DFT results

Compound  Space group  Functional  Formation energy [eV per atom]
CaAl2C2  #164  DFT-r2SCAN  -0.4